crystal; space group; case; functional; remark; formation energy [eV/atom]; observed
Ba4Cr6MoO16; No. 42; -; PBE+U; -; -2.4; -
BiCoMn; No. 62; -; PW91; doubtful: it includes the strain energy of another functional's geometry; 0.3; -
Pb3S8Si; No. 166; -; LDA; -; -0.2; -
TiTaVSi6; P2; -; vdW-DF-cx; doubtful: it includes the strain energy of another functional's geometry; -0.6; -
CdIn2S4; Fd-3m; -; optB88-vdW; -; -0.8; -
AuBS2; No. 122; -; PBE; -; -0.1; -
elpasolite Rb2NaAlF6; Fm-3m; -; SevenNet-l3i5+D3(BJ) (machine-learned potential); -; -3.3; -
Pt3SSe5; No. 156; -; r2SCAN+rVV10; doubtful: it includes the strain energy of another functional's geometry; -0.4; -
Co3NiAl4; R3; -; rSCAN; doubtful: it includes the strain energy of another functional's geometry; -0.4; -
PbZn4Se5; Imm2; -; vdW-DF2; doubtful: it includes the strain energy of another functional's geometry; -0.6; -
CdP2Sn; No. 160; -; PET-OMAD-S (machine-learned potential); -; 0.0; CdP2Sn (I-42d): formation enthalpy -89.8 kJ/mol
AlBP2; P3m1; -; LDA; -; -0.2; -
Ga4SSe3; No. 160; -; r2SCAN; doubtful: it includes the strain energy of another functional's geometry; -0.7; -
C2GeTi4Zn; No. 187; -; PBEsol; doubtful: it includes the strain energy of another functional's geometry; -0.7; -
S4TiZr; No. 164; -; LAK; doubtful: it includes the strain energy of another functional's geometry; -1.6; -
GeS7Sn3Te; No. 160; -; SevenNet-0 (machine-learned potential); -; -0.3; -
Bi4Ti3O12; I4/mmm; started as I4/mmm; PBE; -; -2.1; -
S3TaTeW; No. 156; -; PBE+D3(BJ); -; -0.8; -
CuInSe; No. 28; -; SevenNet-l3i5 (machine-learned potential); doubtful: it includes the strain energy of another functional's geometry; -0.1; -
NbSSe; No. 164; P-3m1 atomic arrangement with 15% mixed pairs; LDA; doubtful: it includes the strain energy of another functional's geometry; -1.0; -
alpha-B2Mo; -; -; PBEsol; -; -0.3; formation enthalpy -96.2 kJ/mol (hexagonal, 298 K)
BP; No. 187; atoms initially in the WC-type arrangement; MACE-MPA-0 (machine-learned potential); doubtful: it includes the strain energy of another functional's geometry; 1.0; BP (phase not stated): formation enthalpy -27.6 kcal/mol (298 K, crystalline, fluorine bomb calorimetry)
AsFe; No. 194; starting from the wurtzite structure; PET-OMat-S (machine-learned potential); not the ground state; 0.2; AsFe (westerveldite, Pnma): formation enthalpy -0.2255 eV/atom (298.15 K)
Fe3Ni5; No. 25; -; MACE-MPA-0 (machine-learned potential); -; 0.0; -